Calculated properties

With r²SCAN+rVV10 with HSE06 band edges, we obtain for interstitial P in Ge4SeS3 (P-1) (an ordered alloy) (remark: a lower state may be missing; a charge may not be stable; a further charge may be stable) a highest stable charge state of 3 e.
With hybrid DFT (HSE06), we obtain for Be on the Al site in cubic ordered AlSb0.125As0.875 (F-43m) (ordered alloy, 16e site, 3 As + 1 Sb neighbours at a mean 2.49 Å) (remark: not checked against measurements) a highest stable charge state of 0.00 e and a lower end of the stable charge-state range of -1 e.
With DD-RSH-CAM, we obtain for Nb on Al's site in Al2SbAs (P-4m2) (an ordered alloy) a highest stable charge state of 1 e and a lower end of the stable charge-state range of 0.00 e.
Calculations on F in an interstitial position in cubic ordered Ga0.75Al0.25P (P-43m) (chemically ordered alloy) with hybrid DFT (HSE06) (remark: a lower state may be missing; this method missed its lab check) yield a highest stable charge state of 1 e and a lower end of the stable charge-state range of -1 e.
With hybrid DFT (HSE06), we obtain for P on the O site in argutite (GeO2) (remark: not checked against measurements) a highest stable charge state of 7 e.
With DD-RSH-CAM, we obtain for Ir on the In site in cubic ordered In0.25Al0.75P (P-43m) (chemically ordered alloy) a highest stable charge state of 2 e.
With r²SCAN+rVV10 with HSE06 band edges, we obtain for Cd on the Sb site in alpha-Sb2Te3 (remark: this method missed its lab check) a highest stable charge state of 0.00 e and a lower end of the stable charge-state range of -1 e.
With r²SCAN with HSE06 band edges, we obtain for Pt on the Ta site in LiNbO3-type LiTaO3 (remark: a further charge may be stable; the carriers may be the host's own; a charge may not be stable) a highest stable charge state of 3 e.
Calculations on Ti in an interstitial position in cubic ordered Mg0.125Zn0.875Se (F-43m) (chemically ordered alloy) with r²SCAN with HSE06 band edges (remark: a lower state may be missing; a charge may not be stable; a further charge may be stable) yield a highest stable charge state of 4 e.
With r²SCAN with HSE06 band edges, we obtain for Mn on the In site in tetragonal ordered In0.5Al0.5P (P-4m2) (remark: this method missed its lab check) a highest stable charge state of 1 e and a lower end of the stable charge-state range of -1 e.
With DD-RSH-CAM, we obtain for Mn on the Mo site in 2H-MoSe2 (remark: a further charge may be stable; this method missed its lab check) a highest stable charge state of 1 e and a lower end of the stable charge-state range of -3 e.
With r²SCAN with HSE06 band edges, we obtain for Mn on Sc's site in cubic Sc2O3 (Ia-3) (on the 8a site with 6 O neighbours at a mean 2.12 Å) (remark: a further charge may be stable; this method missed its lab check) a highest stable charge state of 1 e and a lower end of the stable charge-state range of -1 e.
Calculations on Li in an interstitial position in wurtzite CdS (P63mc) with DD-RSH-CAM (remark: a lower state may be missing; this method missed its lab check) yield a highest stable charge state of 1 e and a lower end of the stable charge-state range of 0.00 e.
Calculations on Cl in an interstitial position in cubic ordered Ga0.875Al0.125As (F-43m) (chemically ordered alloy) with DD-RSH-CAM (remark: a lower state may be missing; this method missed its lab check) yield a highest stable charge state of 1 e and a lower end of the stable charge-state range of -1 e.
With r²SCAN+rVV10 with HSE06 band edges, we obtain for Br on Sb's site in zinc-blende InSb (F-43m) (remark: this method missed its lab check) a highest stable charge state of 2 e and a lower end of the stable charge-state range of 0.00 e.
Calculations on vanadium on the Ga site in cubic ordered Ga0.25Al0.75P (P-43m) (chemically ordered alloy) with hybrid DFT (HSE06) (remark: this method missed its lab check) yield a highest stable charge state of 0.00 e and a lower end of the stable charge-state range of -1 e.
Calculations on Re on the Zn site in tetragonal ordered Mg0.5Zn0.5Se (P-4m2) (chemically ordered alloy) with hybrid DFT (HSE06) (remark: a charge may not be stable) yield a highest stable charge state of 3 e.
With hybrid DFT (HSE06), we obtain for Sr on the Ga site in GaSb (remark: a charge may not be stable; not checked against measurements) a highest stable charge state of 1 e.
With r²SCAN with HSE06 band edges, we obtain for interstitial N in rhombohedral BaTiO3 (R3m) (remark: a lower state may be missing; a further charge may be stable) a highest stable charge state of 5 e and a lower end of the stable charge-state range of -1 e.
Calculations on Ag on Ga's site in luzonite Ga3AlAs4 (P-43m) (an ordered alloy) with r²SCAN with HSE06 band edges yield a highest stable charge state of 0.00 e and a lower end of the stable charge-state range of -2 e.
With r²SCAN with HSE06 band edges, we obtain for I on As's site in InAl3As4 (P-43m) (an ordered alloy) (remark: a further charge may be stable) a highest stable charge state of 2 e and a lower end of the stable charge-state range of 0.00 e.
With DD-RSH-CAM, we obtain for interstitial O in Bi3SbTe6 (R-3m) (an ordered alloy) (remark: a charge may not be stable; a lower state may be missing; this method missed its lab check) a highest stable charge state of 0.00 e and a lower end of the stable charge-state range of -2 e.
With DD-RSH-CAM, we obtain for Ca on the Al site in normal spinel MgAl2O4 (remark: a lower state may be missing; a further charge may be stable; this method missed its lab check) a highest stable charge state of 1 e and a lower end of the stable charge-state range of -1 e.
Calculations on Cl on As's site in Al4Sb3As (P-43m) (an ordered alloy) with r²SCAN+rVV10 with HSE06 band edges yield a highest stable charge state of 2 e and a lower end of the stable charge-state range of 0.00 e.
With DD-RSH-CAM, we obtain for Ni on the Zr site in t-ZrO2 (remark: a further charge may be stable; this method missed its lab check) a highest stable charge state of 1 e.
Calculations on Li on the In site in InN with DD-RSH-CAM (remark: this method missed its lab check) yield a highest stable charge state of 2 e and a lower end of the stable charge-state range of 0.00 e.
Calculations on Pd in an interstitial position in Y3Al5O12 garnet with r²SCAN with HSE06 band edges (remark: a lower state may be missing; a further charge may be stable; the carriers may be the host's own; a charge may not be stable) yield a highest stable charge state of 4 e.
With r²SCAN+rVV10 with HSE06 band edges, we obtain for Au in an interstitial position in cubic ordered Mg0.75Cd0.25Te (P-43m) (chemically ordered alloy) (remark: a lower state may be missing) a highest stable charge state of 1 e and a lower end of the stable charge-state range of -1 e.
With r²SCAN with HSE06 band edges, we obtain for Gd on Ti's site in anatase TiO2 (I41/amd) (remark: a further charge may be stable; this method missed its lab check) a highest stable charge state of 2 e and a lower end of the stable charge-state range of -1 e.
Calculations on Ni on the Ti site in tetragonal PbTiO3 (P4mm) with r²SCAN with HSE06 band edges (remark: a further charge may be stable; this method missed its lab check) yield a highest stable charge state of 1 e and a lower end of the stable charge-state range of -2 e.
With hybrid DFT (HSE06), we obtain for Re on the Mg site in cubic ordered Mg0.25Zn0.75Se (P-43m) (chemically ordered alloy) (remark: a charge may not be stable) a highest stable charge state of 3 e.
Calculations on vanadium on the Nb site in ferroelectric LiNbO3 with r²SCAN with HSE06 band edges (remark: the carriers may be the host's own; a charge may not be stable; a further charge may be stable; this method missed its lab check) yield a highest stable charge state of 4 e.